| Crystal | Space group | Theory | net magnetization [μB per atom] |
|---|---|---|---|
| monoclinic sodium uranium bromide (NaUBr5) | C2/c, No. 15 | r2SCAN+U | 0.00 |